First-principles data

SevenNet-l3i5 (machine-learned potential) run on Ta4MoCr (space group P4/mmm), neutral Mo vacancy, 24-atom cell, from the pure elements finished: formation energy = 2.4 eV
r2SCAN+rVV10 run on InCoRhSc (space group F4̄3m), neutral vacancy on the Co sublattice (V_Co), 32-atom cell, from the pure elements finished: formation energy = 0.3 eV
PBEsol run on ordered Cd₀.₈Zn₀.₂S₀.₆Se₀.₄ (space group Cm), neutral vacancy on the Cd sublattice (V_Cd) (site 2 of 4), 30-atom cell, from the pure elements finished: formation energy = 3.4 eV
vdW-DF-cx run on PdNb₆Ta₅ (space group Immm), neutral vacancy on the Ta sublattice (V_Ta) (site 2 of 3), 24-atom cell, from the pure elements (remark: doubtful: it includes the strain energy of another functional's geometry) finished: formation energy = 2.8 eV
HSE06+D3(BJ) run on ZnP₂O₄H₄ (space group Pmma), neutral vacancy on the H sublattice (V_H) (site 1 of 2), 44-atom cell, from the pure elements (remark: doubtful: it includes the strain energy of another functional's geometry) finished: formation energy = 1.8 eV
PET-OMat-S (machine-learned potential) run on Pt₆VZr (space group P4/mmm), neutral vacancy on the vanadium sublattice (v_V), 32-atom cell, from the pure elements finished: formation energy = 1.2 eV
PET-MAD-S 1.6 (machine-learned potential) run on HgLiRbF₆ (space group P312), neutral interstitial Hg (Hgᵢ), 27-atom cell, from the pure elements finished: formation energy = -4.5 eV
r2SCAN run on Zn2SnSiN4 (space group I-4), neutral Zn-on-Si antisite, 40-atom cell, from the pure elements finished: formation energy = 6.3 eV
PBEsol run on ScGaAlN3 (space group Cmc21), neutral N vacancy (next to 2 Al and 2 Ga), 24-atom cell, from the pure elements finished: formation energy = 4.2 eV
HSE06 run on Ir₂TaTi (space group P4/mmm), neutral Ir-on-Ti antisite defect (Ir_Ti), 32-atom cell, from the pure elements (remark: doubtful: it includes the strain energy of another functional's geometry) finished: formation energy = 0.9 eV
MS1 run on sodalite-type Al₆Cd₄O₁₂S, neutral vacancy on the O sublattice (V_O), 46-atom cell, from the pure elements (remark: doubtful: it includes the strain energy of another functional's geometry) finished: formation energy = 5.4 eV
r2SCAN+D3(BJ)-ATM+SOC run on VTa₄HfC₄ (space group R3̄m), neutral vacancy on the vanadium sublattice (v_V), 40-atom cell, from the pure elements (remark: doubtful: it includes the strain energy of another functional's geometry) finished: formation energy = 4.9 eV
HSE06 run on Ge₃BiGaTe₆ (space group Cm), neutral vacancy on the Ge sublattice (V_Ge) (site 2 of 3), 33-atom cell, from the pure elements (remark: doubtful: it includes the strain energy of another functional's geometry) finished: formation energy = 0.8 eV
vdW-DF2 run on Al₄Pt₃TiY₂ (space group P4̄m2), neutral Al-on-Pt antisite defect (Al_Pt) (8-fold site), 30-atom cell, from the pure elements (remark: doubtful: it includes the strain energy of another functional's geometry) finished: formation energy = 1.6 eV
LDA run on Y₂PTe (space group R3̄m), neutral vacancy on the Te sublattice (V_Te), 28-atom cell, from the pure elements (remark: doubtful: it includes the strain energy of another functional's geometry) finished: formation energy = 4.1 eV
HSE06 run on Ga₆ZrMg (space group P4/mmm), neutral Ga-on-Mg antisite defect (Ga_Mg), 32-atom cell, from the pure elements (remark: doubtful: it includes the strain energy of another functional's geometry) finished: formation energy = 0.7 eV
r2SCAN+D3(BJ)-ATM run on Cu₂Sc₂Sr₃O₅Se₂ (space group I4/mmm), neutral vacancy on the Sc sublattice (V_Sc), 28-atom cell, from the pure elements finished: formation energy = 12.5 eV
optB86b-vdW run on BiYO₂I₂ (space group P4mm), neutral interstitial Bi (Biᵢ), 24-atom cell, from the pure elements (remark: doubtful: it includes the strain energy of another functional's geometry) finished: formation energy = 4.4 eV
r2SCAN+rVV10 run on Pb₇S₂Se₅ (space group C2/m), neutral vacancy on the Se sublattice (V_Se) (site 1 of 3), 42-atom cell, from the pure elements finished: formation energy = 2.6 eV
SevenNet-0 (machine-learned potential) run on CoIr₂W (space group Amm2), neutral Co-on-Ir antisite defect (Co_Ir) (site 2 of 3), 32-atom cell, from the pure elements finished: formation energy = 0.3 eV
PET-OMat-S (machine-learned potential) run on Li2TlBiCl6 (space group R-3), neutral Cl vacancy, 30-atom cell, from the pure elements finished: formation energy = 2.8 eV
LDA run on In₅NP₄ (space group Cm), neutral interstitial In (Inᵢ), 30-atom cell, from the pure elements (remark: doubtful: it includes the strain energy of another functional's geometry) finished: formation energy = 0.3 eV
PET-OMat-S (machine-learned potential) run on ZrSc₆S₈ (space group Fm3̄m), neutral Zr-on-Sc antisite defect (Zr_Sc), 30-atom cell, from the pure elements finished: formation energy = 0.9 eV
PET-OMat-S (machine-learned potential) run on Al₄Pt₄Mo₂Nb (space group Cm), neutral vacancy on the Pt sublattice (V_Pt) (next to 2 Al, 2 Mo, 2 Nb and 6 Pt), 33-atom cell, from the pure elements finished: formation energy = 2.0 eV